Calculations on the band of the Si-O stretch of OH bonded to Si (mixed with the motion of the slab's own bonds; the lower in wavenumber of 2 such; 2 modes per cell) at the reacting site after the step O-H* + SiH3(NiPr2) → O-SiH3* + HNiPr2 on amorphous SiO2 with 4.1 OH per nm² (1.5 nm² cell) with rev-vdW-DF2 (remark: one small patch, and a learned potential made the glass; the product may have lower forms) yield a mean bond distance of the stretching bonds of 1.642 Å.